SiO<sub>2</sub> (space group Ia-3d) | DFT-PBEsol | lowest zone-center optical phonon frequency (negative if imaginary) 16.96 cm^-1 | ε<sub>∞</sub> (isotropic average) 2.054 | direction-averaged n(0) 1.433 | birefringence Δn (n<sub>e</sub> − n<sub>o</sub>) 0.000 [observed: SiO2 (amorphous): electronic permittivity = 2.25; SiO2 (phase not stated): size of the birefringence = 0.009; SiO2 (quartz, P3121): refractive index = 1.543 (single crystal, at 755 nm)]
Mg6TiO8 (space group Fm-3m), -1% uniaxial strain along [001] | DFT-HSE06 | lowest zone-center optical phonon frequency (negative if imaginary) 190.8 cm^-1